formula  space group  system  theory  remark  result
pristine anatase TiO₂(101)  -  ordered monolayer of the phosphonic acid C11H25O4P (R-PO(OH)2 → RPO3H* + H*, R = 11-hydroxyundecyl, H* on a surface anion), 3.45 × 10¹⁴ molecules/cm², 2 per cell  r2SCAN+rVV10 on rev-vdW-DF2 geometries  not checked against measurements  reaction energy per molecule (from the uncoated surface and the gas, negative if favourable) -3.30 eV
rutile-type TiO₂ with 1 Sc on the Ti sublattice and 1 Cl on the O sublattice per 8-formula-unit cell  -  energetically most favorable arrangement found, stress-free monoclinic cell (Cm), referred to ideal rutile axes with a ≤ b  PBEsol on r2SCAN+rVV10 geometries  this method missed its lab check  optical permittivity along a 6.41; optical permittivity along b 6.35; optical permittivity along c 7.26
gaseous InMe(NMe2)  -  name: (dimethylamido)(methyl)indium  binary-encounter-Bethe (BEB) theory on Hartree-Fock orbitals with an ωB97M-V threshold  not checked against measurements  peak total electron-impact ionization cross section 15.3 Å²; electron energy at the peak of the ionization cross section 74 eV
amorphous indium gallium zinc oxide (In:Ga:Zn = 2:2:1 in atomic ratio) with interstitial hydrogen  -  -  DD-PBE0  a learned potential made the glass; not checked against measurements; some of its traps are shallow in r2SCAN, and may ionise in a larger cell  standard deviation over sites of the energy as a hydroxyl beside two trapped electrons less that as a hydride (charge -1) 0.38 eV
initially bare Cu(100), after adsorbing 7.9 I per nm²  -  1.01 nm² cell  r2SCAN+rVV10  a rebuilt layer, which a real surface needn't reach; this method missed its lab check on level shifts  work function 5.07 eV; change in work function from the unmodified surface 0.48 eV
monoclinic HfO2  P21/c  Si on Hf's site next to interstitial N, charge -1, on the O site with 4 Hf at 2.14 to 2.25 Å  r²SCAN  -  Bader charge of Hf (one atom 3.0 Å from the defect's centre) 2.62 e; Bader charge of Hf (one atom 3.1 Å from the defect's centre) 2.63 e; Bader charge of Hf (mean over 2 atoms 3.6 Å from the defect's centre) 2.64 e; Bader charge of O (one atom 3.6 Å from the defect's centre) -1.37 e; Bader charge of O (mean over 2 atoms 3.7 Å from the defect's centre) -1.29 e; Bader charge of Hf (one atom 3.7 Å from the defect's centre) 2.63 e
hydroxylated monoclinic ZrO2(-111), with 4.5 bridging OH per nm²  -  reaction O-[C3H9Si]* + Hf(NMe2)4 → O-Hf(NMe2)3* + [C3H9Si]NMe2 (Hf(NMe2)4 = tetrakis(dimethylamido)hafnium) at a full inhibitor layer of (dimethylamino)trimethylsilane (bound by SiMe3(NMe2) + H* → SiC3H9* + C2H7N; 3.0 per nm²), less one molecule per cell,, 1.33 nm² cell  optB88-vdW//r2SCAN+rVV10  not checked against measurements; from a constrained structure, not a true saddle  transition-state energy (relative to the separated reactants) 1.00 eV; activation barrier (from the adsorbed state) 1.95 eV
Ru_Pt in free-standing monolayer 1T-PtSe₂  -  -  r2SCAN+rVV10  such values missed their lab check  transition level above valence band (-1/-2) 2.07 eV; transition level below conduction band (-1/-2) -0.49 eV; transition level relative to the vacuum level (-1/-2) -3.88 eV
a-ZrO₂ between two TiN(001) contacts (5.2 extra O/nm²)  -  Zr atom (bonded to 6 O at 1.91 to 2.21 Å; 3.2 Å into the amorphous ZrO2 from the electrode's outer plane) in a stack  LAK ΔSCF on r2SCAN geometries  atoms' shifts narrowly missed their lab check; one small model of the interface; a final state screened by an electron from the metal, up to 1 eV under the poorly screened one; the shift's zero is unsure by a few tenths of an eV  core-level Zr 3d binding-energy shift (relative to the mean line 3 to 5.5 Å from the metal in the amorphous ZrO2) -0.51 eV
polar orthorhombic (Pca21) HfO₂ with Y on 6.25% of the cation sites and compensating vacancies on 1.56% of the O sites  -  fully relaxed, one Hf₃₀Y₂O₆₃ SQS, uniform switching through the tetragonal P4_2/nmc structure  HSE06 on r2SCAN+rVV10 geometries  the tetragonal structure is distorted  calculated band gap (at the transition state) 5.5 eV
amorphous-phase InGaZnO₄  -  In atom (neighbours O at 2.07, 2.16, 2.21 and 2.21 Å; nearest metal In at 3.08 Å; 1.99 Å from the defect) with the most spin in its sphere at an O vacancy (charge +1; the missing O was bonded to 3 In and 1 Ga; nearest metals In at 2.0 Å, In at 2.1 Å, In at 2.4 Å, Ga at 2.4 Å and Ga at 2.9 Å)  HSE06 on r2SCAN geometries  not checked against measurements; a learned potential made the glass; this method's Ga and In couplings were 30 to 70% too small in two measured radicals; the isotropic part lacks core polarization; this form is never the stable one in HSE06  isotropic ¹¹⁵In hyperfine coupling 4599 MHz; principal ¹¹⁵In hyperfine value (smallest in size) 4497 MHz; principal ¹¹⁵In hyperfine value (middle in size) 4502 MHz; principal ¹¹⁵In hyperfine value (largest in size) 4799 MHz
gas-phase ion-pair formation e⁻ + IrCp(CO)(NCMe) → Ir(CO)(NCMe)⁺ + Cp⁻ + e⁻  -  NCMe: acetonitrile  r2SCAN-D4//ωB97X-D3(BJ)  not checked against measurements  thermochemical threshold energy at 0 K 8.73 eV
alpha-aluminum oxide  -  Zr replacing Al (Zr_{Al}), charge 0, spin 1/2, about C1 symmetry, nucleus: Al with 6 O at 1.80 to 2.00 Å, 3.25 Å from the atom with the most spin  DD-PBE0 on HSE06 geometries  the isotropic part lacks core polarization  isotropic ²⁷Al hyperfine coupling a 15.8 MHz; axial ²⁷Al hyperfine coupling b (A∥ = a + 2b) 0.85 MHz
amorphous In-Ga oxide (In:Ga = 1:2)  -  Ga atom (bonded to 6 O; 3.62 Å from the defect) at an O vacancy holding two H (charge +2; as one H on metal and a hydroxyl; the missing O was bonded to 4 Ga; nearest metals Ga at 1.8 Å, Ga at 2.0 Å, Ga at 2.2 Å, Ga at 2.2 Å and Ga at 3.3 Å)  r²SCAN  such values missed their lab check; a learned potential made the glass  quadrupole coupling C_Q of ⁷¹Ga -27.4 MHz; field-gradient asymmetry η 0.16
amorphous In-Ga-Zn-O (In:Ga:Zn = 1:1:2)  -  O atom (bonded to 1 In and 3 Zn at 1.94 to 2.22 Å), defect-free, melt-quenched sample 2  HSE06 on r2SCAN geometries  such values missed their lab check; a learned potential made the glass  quadrupole coupling C_Q of ¹⁷O 2.27 MHz
WS₂/MoS₂/WS₂ van der Waals heterostructure with the bottom-to-top stacking sequence AbA/BcB/CbC  -  stacking order: bottom → top, anions: uppercase, in-plane lattices: strained to match  HSE06 on r2SCAN+rVV10 geometries  not checked against measurements  valence band maximum relative to the vacuum above (at Γ) -5.741 eV; share of the valence band maximum on layer 1 from the bottom 23 %; share of the valence band maximum on layer 2 from the bottom 49 %; share of the valence band maximum on layer 3 from the bottom 28 %; conduction band minimum relative to the vacuum above (at K) -4.214 eV; share of the conduction band minimum on layer 1 from the bottom 0.00 %